At the r²SCAN level, tungsten at a Σ3 (112)[1-10] symmetrical tilt grain boundary in face-centered cubic rhodium (substituting for Rh, 5.65 solute atoms per nm²) (remark: the solute's site lies off the boundary plane) shows a shortest W-Rh distance of 2.60 Å, a shortest W-W distance of 2.69 Å, a Bader charge of the W solute of 0.98 e and an expansion normal to the boundary, relative to the clean one of 0.06 Å.